Crystal; Space group; System; Method; Calculated Eg^dir [eV]
Li2SiO3 (110); Cmc21; 14.0 Å film; DFT (PBEsol); 4.446
AgInSTe; Cc; -; DFT (PBEsol); 0.159